{"compound": "monoclinic HfO2", "system": "point defect Fe_i, charge 0, spin 1, about C1 symmetry, nucleus: O with 4 Hf at 2.16 to 2.32 Å and 1 Fe at 2.41 Å, 2.41 Å from the atom with the most spin", "method": "hybrid DFT (HSE06)", "remark": "the sign means little, as η is near 1", "¹⁷O quadrupole coupling constant [MHz]": 0.76, "η_Q": 0.95}
{"compound": "alpha-Al2O3", "space_group": "R-3c", "system": "C on O's site next to N on O's site, charge 0, spin 1/2, about C1 symmetry, nucleus: O with 3 Al at 1.79 to 1.86 Å, 2.56 Å from the atom with the most spin", "method": "r2SCAN on HSE06 geometries", "¹⁷O quadrupole coupling constant [MHz]": 1.85, "spin density integrated over the atom's Voronoi cell [electrons]": 0.043}
{"compound": "alpha-quartz SiO2", "space_group": "P3221, #154", "system": "N_O-N_O pair, charge +1, spin 1/2, about C1 symmetry, nucleus: O with 2 Si at 1.59 to 1.63 Å, 2.74 Å from the atom with the most spin", "method": "r2SCAN on HSE06 geometries", "¹⁷O quadrupole coupling constant [MHz]": -5.12, "spin density integrated over the atom's Voronoi cell [electrons]": 0.014}